Computed values

[WC] ZrCo6Si2Ge4 (No. 187): formation energy referenced to the P6/mmm phases of ZrCo6Ge6 and ZrCo6Si6 = -2.046 meV/atom
[RPBE] ZrCo6Si5Ge (No. 183) (remark: doubtful: it includes the strain energy of another functional's geometry): formation energy referenced to the P6/mmm phases of ZrCo6Ge6 and ZrCo6Si6 = -10.54 meV/atom